Computed values

amorphous GeS2, reaction S-S + HCl → S-Cl + H-S of one molecule with one S-S bond, at one 2.06 Å bond picked as typical, with the attacked S bonded to 1 S and 1 Ge, and the leaving S to 1 S and 1 Ge at an angle of 94° to the bond, with the molecule beside it, before it reacts by r2SCAN+rVV10 (remark: a learned potential made the glass) → Bader charge of the attacked S -0.32 e, Bader charge of the leaving S -0.33 e, Bader charge of the molecule's Cl -0.35 e, Bader charge of the transferred H 0.32 e
HZO (space group Pc, No. 7), strontium at the hafnium position next to an oxygen vacancy defect, ordered phase of the alloy, minimum-energy defect configuration at each q by hybrid DFT (HSE06) (remark: the supercell may bias an open shell's anisotropy; not checked against measurements) → transition level above the valence band top at a hydrostatic volume change of -1.5% (-1/-2) 4.834 eV, transition level above the valence band top at a hydrostatic volume change of +1.5% (-1/-2) 4.774 eV, transition level above the valence band top at -2% biaxial strain in the (001) plane (-1/-2) 4.870 eV, transition level above the valence band top at +2% biaxial strain in the (001) plane (-1/-2) 4.748 eV, transition level above the valence band top at -1% strain under uniaxial stress along [100] (-1/-2) 4.784 eV, transition level above the valence band top at +1% strain under uniaxial stress along [100] (-1/-2) 4.820 eV
adsorbate-free β-Ga2O3(010), Zr atom (in Cl3Zr; bonded to 3 Cl, and to 3 O of the surface) of reacted ZrCl4 (split into Cl3Zr (on Ga and O) and Cl (on Ga)), adsorbate coverage of 0.73 per nm² by PBEsol ΔSCF on r2SCAN+rVV10 geometries (remark: its lab check passed, but had no case like this; the surface is metastable, as it has a lower form; its calibration, in a metal, may not carry over; other products may be lower; less sure for a transition metal in a compound) → core-level Zr 3d5/2 binding energy (from the vacuum level of the adsorbate-free surface, calibrated to one measured line) 187.11 eV
hexagonal lanthanum oxide, nitrogen at the oxygen position, net magnetization 0 μB (q = +5), 1 μB (q = +4) by HISS (remark: an unsure charge correction; the host also self-traps holes; such barriers missed their lab check, and real ones can be far lower) → classical capture barrier from the configuration-coordinate curves (hole capture at charge +4) 0.00 eV, Marcus capture barrier (hole capture at charge +4) 0.01 eV
a-In–Ga–Zn–O with cation ratio In:Ga:Zn = 1:3:6, Ga atom (bonded to 4 O; 2.71 Å from the defect) at interstitial H (charge +1; as a hydroxyl; nearest metals Zn at 2.3 Å, Zn at 2.4 Å, Ga at 2.5 Å, Zn at 2.6 Å and Ga at 2.7 Å) by DFT (r2SCAN) (remark: such values missed their lab check; a learned potential made the glass) → quadrupole coupling C_Q of ⁷¹Ga -8.9 MHz, field-gradient asymmetry η 0.87
V_O + NH complex near the a-Al2O3/a-SiO2 interface, 0.6 Å from interface 1 on the amorphous Al2O3 side by hybrid DFT (HSE06) (remark: one site in one model) → net spin moment (charge state 0) 0.00 μB
amorphous In-Zn oxide (In:Zn = 5:1), O atom (bonded to 3 In and 1 Zn; 2.87 Å from the defect) at an O vacancy holding one H (charge -1; as H on metal; the missing O was bonded to 3 In; nearest metals In at 1.8 Å, In at 2.1 Å, In at 2.4 Å, In at 3.4 Å and In at 3.6 Å) by HSE06 on r2SCAN geometries (remark: such values missed their lab check; a learned potential made the glass; it may ionize in a larger cell; metals trap two of the electrons, and in HSE06 such forms are almost never as stable as charge +1; the sign means little, as η is near 1) → quadrupole coupling C_Q of ¹⁷O -3.64 MHz
θ-Al2O3 (space group C2/m), Hf on Al's site next to Si on Al's site, charge +1, spin 1/2, on the Al site with 4 O at a mean 1.77 Å and the Al site with 6 O at a mean 1.93 Å, about Cs symmetry, nucleus: Si with 4 O at 1.63 to 1.66 Å, part of the defect, 3.23 Å from the atom with the most spin by DD-PBE0 on HSE06 geometries (remark: this charge is never the stable one; the isotropic part lacks core polarization) → isotropic ²⁹Si hyperfine coupling a -4.57 MHz, axial ²⁹Si hyperfine coupling b (A∥ = a + 2b) -0.31 MHz
Cl-doped 2H-WS2 (P63/mmc, 6.25% of S sites substituted, 2.3×10²¹ cm⁻³), bulk vdW solid, neutral dopant array, undoped-host lattice parameters from r2SCAN+rVV10, site point group 3m, SOC off by TASK on r2SCAN+rVV10 geometries (remark: not checked against measurements; another form is close in energy, and other methods may prefer it; its carriers are neither clearly free nor bound; the conduction band edge is ill-defined) → shift on doping of the lowest level into which the conduction band edge splits -0.480 eV, spectral weight of the lowest level into which the conduction band edge splits 19 %, shift on doping of the second-lowest level into which the conduction band edge splits -0.188 eV, spectral weight of the second-lowest level into which the conduction band edge splits 31 %, shift on doping of the third-lowest level into which the conduction band edge splits -0.067 eV, spectral weight of the third-lowest level into which the conduction band edge splits 30 %
wurtzite GaN (space group P63mc), Mn on Ga's site next to a vacancy of Ga, charge 0, spin 5/2, about Cs symmetry, nucleus: N with 3 Ga at 1.92 to 1.93 Å, 3.86 Å from the atom with the most spin, mean of 2 alike by hybrid DFT (HSE06) (remark: may be spin-contaminated) → net p spin on the atom (in its PAW sphere) 0.533 electrons
B3 aluminum antimonide, germanium at the aluminum position, relaxed off-site Ge, interstitial–vacancy-like configuration, defect charge -1 by DFT (PBEsol) (remark: from a small supercell, whose images affect the defect strongly) → distance from Ge to Sb (the 3 nearest Sb among the neighbors of Ge and of its starting site) 2.71 Å, stretching force constant between Ge and Sb (the 3 nearest Sb among the neighbors of Ge and of its starting site) 4.8 eV/Å², distance from Ge to Al (the 3 nearest Al among the neighbors of Ge and of its starting site) 3.12 Å, stretching force constant between Ge and Al (the 3 nearest Al among the neighbors of Ge and of its starting site) 0.7 eV/Å², distance from Ge to Sb (the 4th nearest Sb among the neighbors of Ge and of its starting site) 4.04 Å, stretching force constant between Ge and Sb (the 4th nearest Sb among the neighbors of Ge and of its starting site) 0.2 eV/Å²
first transition state in the aqueous cleavage of the Si-Br bond of Si(SiH3)3-Br (a cluster model of silicon after a halogen's etch) by HF, 3 further explicit waters, etchant at 1 mol/L, associative path; at this point: Si-F forms and 2 H transfers by ωB97M-V/SMD//B3LYP-D4 → Si-F Wiberg bond order (forming bond) 0.13